{"formula": "Ti7Fe9Al2", "sg": "P-31m, no. 162", "xc": "DFT-r2SCAN", "E_form [eV atom⁻¹]": -0.25}
{"formula": "BaF2", "sg": "P21", "measured": "BaF2 (Fm-3m): formation enthalpy -1209 kJ/mol (298 K)", "xc": "DFT-PBE", "E_form [eV atom⁻¹]": -3.82}
{"formula": "CsFe2F7", "sg": "Amm2, no. 38", "xc": "r2SCAN+U", "E_form [eV atom⁻¹]": -2.76}
{"formula": "NaMnF3", "sg": "Imma, no. 74", "xc": "DFT-r2SCAN", "E_form [eV atom⁻¹]": -2.92}
{"formula": "RbSbAs", "sg": "C2/m, no. 12", "case": "nonmagnetic calculation", "xc": "r2SCAN+rVV10", "E_form [eV atom⁻¹]": -0.43}
{"formula": "Ca12Ni2Zn3", "sg": "I4/mmm", "xc": "DFT-r2SCAN", "E_form [eV atom⁻¹]": -0.07}
{"formula": "La2Al3I12Cl3", "sg": "P21", "xc": "DFT-r2SCAN", "E_form [eV atom⁻¹]": -1.36}
{"formula": "CoFe3Sc2O8", "sg": "Imm2, no. 44", "xc": "r2SCAN+U", "E_form [eV atom⁻¹]": -2.38}